At the PET-OMAD-S+D3(BJ) (machine-learned potential) level, Cu$_{2}$SnS$_{2}$Se (Cmc2$_{1}$) shows a min. optical phonon freq. at Γ (imag. as negative) of 38.45 cm-1.
According to r²SCAN, Sn5Pb4Si3 (P3m1) (at 2 GPa) has a N(E) within ~0.4 eV of E$_{F}$ of 0.184 states/eV per atom.
At the MACE-MPA-0 (machine-learned potential) level, CaMgTa$_{4}$O$_{10}$ (Amm2) (remark: doubtful: it relaxed to a cell whose proportions differ from the given one's by over 8%) shows a cell volume per atom of 15 Å^3/atom.
According to rev-vdW-DF2, H3CdSBr3 (P1) has a cell volume per atom of 23 Å^3/atom.
According to PBEsol, Co$_{2}$PtPd (P4/mmm) (ε_[001] = -0.5%, uniaxial) has a N(E) within ~0.2 eV of E$_{F}$ of 1.178 states/eV per atom, a DOS spin polarization near E$_{F}$ of -70.70 %, a largest on-site spin moment of 1.881 μB, an orbital moment m$_{orb}$ of the most strongly magnetic element of 0.099 μB and a σ (uniaxial, tension positive) of -1.081 GPa.
At the LDA level, ZrVNi$_{2}$Si$_{4}$ (P4mm) shows a magnetic moment per atom of 0.0 μB per atom.
At the SevenNet-l3i5 (machine-learned potential) level, BaLaCuS$_{2}$Se (Cmcm) (under biaxial strain of +1.5% in the (100) plane) shows a strain energy per atom of 2.937 meV atom⁻¹ and an average in-plane stress (σ$_{xx}$ + σ$_{yy}$)/2 (tensile > 0) of 1.136 GPa.
At the LDA level, 1T-tin diselenide shows a total-energy difference E − E_I4/mcm of -110.0 meV atom⁻¹.
According to PBEsol+DMFT, Hf$_{4}$Fe$_{3}$Pt (Pmmm) has a calculated energy band gap of 0.0 eV.
According to BEEF-vdW, Ru$_{6}$Cd$_{5}$P (Immm) has a calculated energy band gap of 0.0 eV.
According to PET-OMAD-S (machine-learned potential), Pb$_{5}$ZnSTe$_{5}$ (P3m1) has an E$_{form}$ of -0.2 eV atom⁻¹.
At the WC level, chromium(II) oxide (P4$_{2}$/mmc) (-2.4% biaxial (001) strain at constant perpendicular cell length) shows a largest on-site spin moment of 2.863 μB.
At the HSE06 level, MnB2GeO6 (R-3) (spins ferromagnetic) (remark: doubtful) shows a hole effective mass (harmonic mean over directions) of 2.656 m0.
At the WC level, La$_{3}$Cu$_{2}$Ge$_{4}$ (C2/m) (ε_[100] = +2.4%, uniaxial) shows a N(E) within ~0.2 eV of E$_{F}$ of 0.449 states/eV per atom.
According to HSE06, Ti$_{3}$VAl$_{2}$N$_{2}$ (P3m1) has a N(E) within ~0.4 eV of E$_{F}$ of 0.356 states/eV per atom.
According to r²SCAN, Y2FeCoGe4 (C2) (C2-ordered) has a density ρ of 6.857 g/cc, an average nearest-neighbor distance of 2.479 angstrom, an a-axis lattice constant of 9.238 angstrom, a b of 16.47 angstrom, a unit-cell edge length c of 5.868 angstrom and a lattice angle β of the conventional cell of 108.4 deg.
At the PET-OMat-S+D3(BJ) (machine-learned potential) level, AgNaIn$_{2}$Te$_{4}$ (I$\bar{4}$) shows a single-crystal elastic constant C44 of 6.26 GPa, a Poisson's ratio ν$_{H}$ in the Hill approximation of 0.428, a polycrystalline longitudinal sound velocity of 2.735 km s⁻¹, a transverse elastic wave velocity in the polycrystal of 0.969 km s⁻¹ and a θ$_{D}$^el of 99.81 K.
According to WC, Na$_{2}$CdPbO$_{4}$ (P2/m) has an E$_{form}$ of -1.4 eV atom⁻¹.
According to r²SCAN, La$_{4}$TaAs$_{2}$Te (P2/m) has an E$_{form}$ of -0.9 eV atom⁻¹.
At the HSE06 level, Ir$_{3}$Fe$_{3}$Cu$_{2}$ (Cmmm) shows an E$_{form}$ of -0.1 eV atom⁻¹.
At the optB86b-vdW level, HfVCr$_{2}$N$_{2}$ (Amm2) shows a N(E) within ~0.2 eV of E$_{F}$ of 0.954 states/eV per atom, a DOS spin polarization near E$_{F}$ of 5.93 % and a largest on-site spin moment of 0.680 μB.
According to PBEsol+D3(BJ), AuZnInSe$_{3}$ (Cc) (P1 ordered phase, 71% dissimilar pairs) (remark: doubtful: it includes the strain energy of another functional's geometry) has a ΔE vs. Cm order of -1.672 meV atom⁻¹.
At the PBEsol level, SrTiIrAl (F$\bar{4}$3m) shows a cell volume per atom of 18 Å^3/atom.
At the TPSS level, Cs$_{2}$PdNiH$_{6}$ (P$\bar{3}$m1) (remark: doubtful: the gap is so narrow that the bands may be inverted) shows an electron effective mass of 0.30 m0.